When Sr2Sb2BiP (space group Imma, no. 74) is calculated with r²SCAN, the mean shortest distance from Bi to any other atom is 2.858 Å.